{"formula": "TlInF3", "sg": "C2/m", "xc": "HISS", "theoretical band gap [eV]": 3.55}